Within PET-MAD-S 1.6 (machine-learned potential), orthorhombic Cd1 Se1 Te1 Zn1 [Pmm2] (+2% biaxial strain in (001), no Poisson relaxation) (remark: without LO-TO splitting) is found to have a highest phonon wavenumber at q = 0 (without LO–TO splitting) of 173 cm⁻¹.